formula  space group  theory  Fermi-level density of states [per eV per atom]
AlPdGd  Pnma  DFT-r2SCAN  0.46
Zn2ZrSc2  Cmcm  DFT-r2SCAN  0.87